## zinc-blende InP, substitutional Na on the In site, charge -2
r²SCAN results
Bader charge of P (mean over 4 atoms 2.6 Å from the defect's centre): -0.92 e
Bader charge of In (mean over 2 atoms 4.1 Å from the defect's centre): 0.83 e
Bader charge of In (mean over 9 atoms 4.2 Å from the defect's centre): 0.83 e

## one Pd atom filling a single Si vacancy 2.1 Å beneath the Sc-terminated (010) facet of ScSi, axes c < a < b
RPBE on rescaled rev-vdW-DF2 geometries results
remark: the same calculation in rev-vdW-DF2 missed its lab check on pure metals; reference state: run without spin, though it may be magnetic
segregation energy (from the like site 5.4 Å deep, negative if this site is favored): -0.14 eV

## ligand-exchange pathway from Ti(CH3)Cl3 + SiH2I2 to Ti(CH3)Cl2I + SiH2ClI in the gas phase
ωB97X-D3(BJ) results
reaction entropy at 298 K and 1 bar: 13.6 J/(mol K)
zero-point contribution to the reaction enthalpy: 0.5 kJ/mol

## cubic zirconium nitride ZrN (space group Fm-3m, No. 225), substitutional Bi on the Zr site, rich limits set by the pure elements or spontaneous vacancies, ignoring other compounds
RPBE on r2SCAN geometries results
remark: not checked against measurements
solution energy (Zr-rich, Bi from bulk Bi): 6.64 eV
solution energy (N-rich, Bi from bulk Bi): 4.67 eV

## homogeneous gas-phase protolytic reaction between Ga(C2H5)3 and PH3 producing Ga(C2H5)2(PH2) and C2H6
ωB97X-D3(BJ) results
reaction entropy at 298 K and 1 bar: 3.0 J/(mol K)
zero-point contribution to the reaction enthalpy: 10.5 kJ/mol

## gaseous Al(OEt), name: ethoxoaluminium
binary-encounter-Bethe (BEB) theory on Hartree-Fock orbitals with an ωB97M-V threshold results
remark: this method missed its lab check
peak total electron-impact ionization cross section: 9.99 Å²

## HfO2:Ce (Pca2₁, Ce on 12.5% of cation sites), (111) film at +2% biaxial strain, one quasi-random Hf28Ce4O64 cell, lowest unconstrained path found for polarization reversal in 32 formula units
HSE06 on r2SCAN+rVV10 geometries results
calculated band gap (at the transition state): 3.8 eV

## reaction Ir(hfac)(CO)2* → Ir(CO)2* + hfac* on Ir(111) precovered with 11.2 Al per nm², 1.61 nm² cell, hfac: hexafluoroacetylacetonate
rev-vdW-DF2 results
remark: this method missed its lab check on clean surfaces' barriers; the surface itself rearranges; the search may have missed a lower arrangement of the layer; the saddle is mainly another motion than the bond's breaking; it binds differently on the clean surface; the clean surface's value is doubtful; further bonds break past the saddle
energy of the transition state less that on the clean surface, both relative to the gas: -3.54 eV